Computed values

Task: estimate the harmonic transition-state theory on r2SCAN+rVV10//rev-vdW-DF2 result for the surface reaction H2O2(ads) → OOH(ads) + H(ads) on Ir(111) precovered with 1.9 ethylcyclopentadienyl groups per nm² (slab cell with a surface area of 1.61 nm²) (remark: the same calculation in rev-vdW-DF2 missed its lab check on clean surfaces' barriers; an adsorbed state may be short-lived).
Answer: log10(k_rev/s⁻¹) at 300 °C, per site at unit coverages 9.1

Task: estimate the harmonic transition-state theory on RPBE//rev-vdW-DF2 result for the reaction Ru(CH2CHCHCH2)(PhEt)* + O* → Ru(CH2CHCHCH2)* + cyclo[C(CH2CH3)(O)CHCHCHCHCH]* on Ru(0001) (PhEt: ethylbenzene) (remark: the saddle is only one stage's, and another may be higher; a lower path, on which other bonds change too, may exist; the barrier may be far too high, as the path may not begin at the reactant's lowest pose; the path may not begin at the reactant's pose; DFT didn't follow the whole path).
Answer: log10(k_rev/s⁻¹) at 300 °C, per site at unit coverages -0.1

Task: estimate the harmonic transition-state theory on r2SCAN+rVV10//rev-vdW-DF2 result for the elementary step SiBr4* + * → SiBr3* + Br* on Mo(111) (remark: the same calculation in rev-vdW-DF2 missed its lab check on barriers; it probably has a faster way to split; no saddle, as the path falls straight to the products; a reactant or product has no intact minimum; further bonds break past the saddle).
Answer: log10(k_rev/s⁻¹) at 300 °C, per site at unit coverages -26.9